compound; space group; theory; result
InPt₂Sr; #166; r²SCAN; "unscreened Drude plasma frequency ħω_p 5.30 eV; minimum unscreened plasma energy over polarizations 2.44 eV; ħω of the lowest plasmon 10.31 eV; plasmonic quality factor −ε_1/ε_2 at 633 nm 0.92; fraction of incident sunlight absorbed by an opaque specimen 38 %; visible light transmission (VLT) through a 10 nm film 49 %"
Rb2In7Bi; P-4m2; r²SCAN; "unscreened Drude plasma frequency ħω_p 3.75 eV; minimum unscreened plasma energy over polarizations 1.56 eV; ħω of the lowest plasmon 10.08 eV; plasmonic quality factor −ε_1/ε_2 at 633 nm 0.06; fraction of incident sunlight absorbed by an opaque specimen 41 %; visible light transmission (VLT) through a 10 nm film 26 %"
Sn₂Ga₃Mg₈; #65; r²SCAN; "unscreened Drude plasma frequency ħω_p 3.08 eV; minimum unscreened plasma energy over polarizations 2.52 eV; ħω of the lowest plasmon 12.36 eV; fraction of incident sunlight absorbed by an opaque specimen 39 %; visible light transmission (VLT) through a 10 nm film 13 %; hyperbolic window width 0.00 eV"
Ru₂YSiP; #107; r²SCAN; "unscreened Drude plasma frequency ħω_p 4.79 eV; minimum unscreened plasma energy over polarizations 4.15 eV; fraction of incident sunlight absorbed by an opaque specimen 49 %; visible light transmission (VLT) through a 10 nm film 31 %; average interband contribution to Im(ε) in the 800–2500 nm range 19"
Al₄IrLa; #51; r²SCAN; "unscreened Drude plasma frequency ħω_p 2.29 eV; minimum unscreened plasma energy over polarizations 2.21 eV; ħω of the lowest plasmon 14.76 eV; fraction of incident sunlight absorbed by an opaque specimen 44 %; visible light transmission (VLT) through a 10 nm film 17 %; hyperbolic window width 0.00 eV"
CuIr₄Ca₂Ge₃; #115; r²SCAN; "unscreened Drude plasma frequency ħω_p 3.23 eV; minimum unscreened plasma energy over polarizations 2.34 eV; ħω of the lowest plasmon 15.70 eV; plasmonic quality factor −ε_1/ε_2 at 633 nm 0.06; fraction of incident sunlight absorbed by an opaque specimen 43 %; visible light transmission (VLT) through a 10 nm film 23 %"
Co₂FeTi₃; #123; r²SCAN; "unscreened Drude plasma frequency ħω_p 4.47 eV; minimum unscreened plasma energy over polarizations 4.22 eV; ħω of the lowest plasmon 15.85 eV; fraction of incident sunlight absorbed by an opaque specimen 47 %; visible light transmission (VLT) through a 10 nm film 19 %; hyperbolic window width 0.00 eV"
Zn₂AuAgCu; #63; r²SCAN; "unscreened Drude plasma frequency ħω_p 7.65 eV; minimum unscreened plasma energy over polarizations 6.91 eV; plasmonic quality factor −ε_1/ε_2 at 633 nm 2.1; fraction of incident sunlight absorbed by an opaque specimen 19 %; visible light transmission (VLT) through a 10 nm film 37 %; hyperbolic window width 0.00 eV"
Al₃Dy₂Si₂; #12; r²SCAN; "unscreened Drude plasma frequency ħω_p 4.34 eV; minimum unscreened plasma energy over polarizations 3.88 eV; ħω of the lowest plasmon 15.69 eV; fraction of incident sunlight absorbed by an opaque specimen 41 %; visible light transmission (VLT) through a 10 nm film 16 %; hyperbolic window width 0.00 eV"
Ba3Zn11; Immm; r²SCAN; "unscreened Drude plasma frequency ħω_p 3.52 eV; minimum unscreened plasma energy over polarizations 2.57 eV; ħω of the lowest plasmon 10.20 eV; plasmonic quality factor −ε_1/ε_2 at 633 nm 0.39; fraction of incident sunlight absorbed by an opaque specimen 35 %; visible light transmission (VLT) through a 10 nm film 24 %"
La2Pt4Zn3Ge; P-4m2; r²SCAN; "unscreened Drude plasma frequency ħω_p 4.16 eV; minimum unscreened plasma energy over polarizations 2.55 eV; ħω of the lowest plasmon 12.07 eV; plasmonic quality factor −ε_1/ε_2 at 633 nm 0.19; fraction of incident sunlight absorbed by an opaque specimen 41 %; visible light transmission (VLT) through a 10 nm film 29 %"
Y6Ge2AsS3; C2/m; r²SCAN; "unscreened Drude plasma frequency ħω_p 3.31 eV; minimum unscreened plasma energy over polarizations 3.21 eV; ħω of the lowest plasmon 16.41 eV; fraction of incident sunlight absorbed by an opaque specimen 63 %; visible light transmission (VLT) through a 10 nm film 46 %; hyperbolic window width 0.00 eV"
NiCa₃Si₃; #12; r²SCAN; "unscreened Drude plasma frequency ħω_p 3.08 eV; minimum unscreened plasma energy over polarizations 1.99 eV; ħω of the lowest plasmon 14.22 eV; fraction of incident sunlight absorbed by an opaque specimen 55 %; visible light transmission (VLT) through a 10 nm film 31 %; hyperbolic window width 0.03 eV"
Hf2TaInC2; P63/mmc; r²SCAN; "unscreened Drude plasma frequency ħω_p 3.73 eV; minimum unscreened plasma energy over polarizations 3.00 eV; ħω of the lowest plasmon 17.72 eV; fraction of incident sunlight absorbed by an opaque specimen 46 %; visible light transmission (VLT) through a 10 nm film 21 %; hyperbolic window width 0.00 eV"
TiScB₃; #63; r²SCAN; "unscreened Drude plasma frequency ħω_p 4.23 eV; minimum unscreened plasma energy over polarizations 2.64 eV; ħω of the lowest plasmon 20.59 eV; fraction of incident sunlight absorbed by an opaque specimen 50 %; visible light transmission (VLT) through a 10 nm film 29 %; hyperbolic window width 0.00 eV"
PtNiTaTi; #99; r²SCAN; "unscreened Drude plasma frequency ħω_p 4.37 eV; minimum unscreened plasma energy over polarizations 3.19 eV; ħω of the lowest plasmon 12.69 eV; plasmonic quality factor −ε_1/ε_2 at 633 nm 0.02; fraction of incident sunlight absorbed by an opaque specimen 41 %; visible light transmission (VLT) through a 10 nm film 19 %"
Cu₃Sr₂P₄; #72; r²SCAN; "unscreened Drude plasma frequency ħω_p 3.28 eV; minimum unscreened plasma energy over polarizations 2.78 eV; ħω of the lowest plasmon 0.92 eV; width of the transparent region above the plasmon frequency 0.00 eV; fraction of incident sunlight absorbed by an opaque specimen 63 %; visible light transmission (VLT) through a 10 nm film 37 %"
NbTi₂C; #12; r²SCAN; "unscreened Drude plasma frequency ħω_p 4.25 eV; minimum unscreened plasma energy over polarizations 2.84 eV; ħω of the lowest plasmon 13.75 eV; fraction of incident sunlight absorbed by an opaque specimen 42 %; visible light transmission (VLT) through a 10 nm film 23 %; hyperbolic window width 0.00 eV"
Y6PdAg5; Cmmm; r²SCAN; "unscreened Drude plasma frequency ħω_p 4.70 eV; minimum unscreened plasma energy over polarizations 4.57 eV; ħω of the lowest plasmon 11.45 eV; plasmonic quality factor −ε_1/ε_2 at 633 nm 0.51; fraction of incident sunlight absorbed by an opaque specimen 38 %; visible light transmission (VLT) through a 10 nm film 52 %"
Sn₄CuIr; #141; r²SCAN; "unscreened Drude plasma frequency ħω_p 4.69 eV; ħω of the lowest plasmon 14.93 eV; plasmonic quality factor −ε_1/ε_2 at 633 nm 0.21; fraction of incident sunlight absorbed by an opaque specimen 36 %; visible light transmission (VLT) through a 10 nm film 17 %; hyperbolic window width 0.00 eV"
Zr2AgAu; P4mm; r²SCAN; "unscreened Drude plasma frequency ħω_p 4.33 eV; minimum unscreened plasma energy over polarizations 4.00 eV; ħω of the lowest plasmon 13.36 eV; fraction of incident sunlight absorbed by an opaque specimen 45 %; visible light transmission (VLT) through a 10 nm film 17 %; hyperbolic window width 0.00 eV"
GaZnPtPd; #216; r²SCAN; "unscreened Drude plasma frequency ħω_p 7.94 eV; ħω of the lowest plasmon 14.19 eV; plasmonic quality factor −ε_1/ε_2 at 633 nm 1.4; fraction of incident sunlight absorbed by an opaque specimen 27 %; visible light transmission (VLT) through a 10 nm film 54 %; average interband contribution to Im(ε) in the 800–2500 nm range 10"
Bi₂SnMg₈; #12; r²SCAN; "unscreened Drude plasma frequency ħω_p 4.73 eV; minimum unscreened plasma energy over polarizations 4.16 eV; ħω of the lowest plasmon 12.30 eV; plasmonic quality factor −ε_1/ε_2 at 633 nm 0.36; fraction of incident sunlight absorbed by an opaque specimen 30 %; visible light transmission (VLT) through a 10 nm film 15 %"
YZrRh2; P4/mmm; r²SCAN; "unscreened Drude plasma frequency ħω_p 5.46 eV; minimum unscreened plasma energy over polarizations 4.71 eV; ħω of the lowest plasmon 11.47 eV; plasmonic quality factor −ε_1/ε_2 at 633 nm 0.17; fraction of incident sunlight absorbed by an opaque specimen 42 %; visible light transmission (VLT) through a 10 nm film 39 %"
ZrCo2Zn; P4/mmm; r²SCAN; "unscreened Drude plasma frequency ħω_p 1.44 eV; minimum unscreened plasma energy over polarizations 1.37 eV; ħω of the lowest plasmon 15.35 eV; fraction of incident sunlight absorbed by an opaque specimen 43 %; visible light transmission (VLT) through a 10 nm film 17 %; hyperbolic window width 0.00 eV"
TiCuP; Pnma; r²SCAN; "unscreened Drude plasma frequency ħω_p 2.35 eV; minimum unscreened plasma energy over polarizations 2.24 eV; ħω of the lowest plasmon 19.65 eV; fraction of incident sunlight absorbed by an opaque specimen 47 %; visible light transmission (VLT) through a 10 nm film 31 %; hyperbolic window width 0.00 eV"
BiIn₅Ca₂; #55; r²SCAN; "unscreened Drude plasma frequency ħω_p 5.42 eV; minimum unscreened plasma energy over polarizations 5.33 eV; ħω of the lowest plasmon 11.42 eV; plasmonic quality factor −ε_1/ε_2 at 633 nm 1.4; fraction of incident sunlight absorbed by an opaque specimen 19 %; visible light transmission (VLT) through a 10 nm film 23 %"
Y2Os2Ge2B; C2/m; r²SCAN; "unscreened Drude plasma frequency ħω_p 2.78 eV; minimum unscreened plasma energy over polarizations 1.89 eV; ħω of the lowest plasmon 17.86 eV; fraction of incident sunlight absorbed by an opaque specimen 55 %; visible light transmission (VLT) through a 10 nm film 31 %; hyperbolic window width 0.00 eV"
PtPd₁₂Sb₃; #123; r²SCAN; "unscreened Drude plasma frequency ħω_p 2.44 eV; minimum unscreened plasma energy over polarizations 2.14 eV; plasmonic quality factor −ε_1/ε_2 at 633 nm 0.17; fraction of incident sunlight absorbed by an opaque specimen 33 %; visible light transmission (VLT) through a 10 nm film 17 %; hyperbolic window width 0.00 eV"
SnInMg₂Ba; #129; r²SCAN; "unscreened Drude plasma frequency ħω_p 3.89 eV; minimum unscreened plasma energy over polarizations 1.17 eV; ħω of the lowest plasmon 10.84 eV; fraction of incident sunlight absorbed by an opaque specimen 48 %; visible light transmission (VLT) through a 10 nm film 24 %; hyperbolic window width 0.42 eV"
Pd₃BaAsP; #63; r²SCAN; "unscreened Drude plasma frequency ħω_p 3.01 eV; minimum unscreened plasma energy over polarizations 2.08 eV; ħω of the lowest plasmon 11.35 eV; fraction of incident sunlight absorbed by an opaque specimen 55 %; visible light transmission (VLT) through a 10 nm film 35 %; hyperbolic window width 0.00 eV"
GaFe₃C; #166; r²SCAN; "unscreened Drude plasma frequency ħω_p 1.92 eV; ħω of the lowest plasmon 16.90 eV; fraction of incident sunlight absorbed by an opaque specimen 51 %; visible light transmission (VLT) through a 10 nm film 30 %; hyperbolic window width 0.00 eV; average interband contribution to Im(ε) in the 800–2500 nm range 29"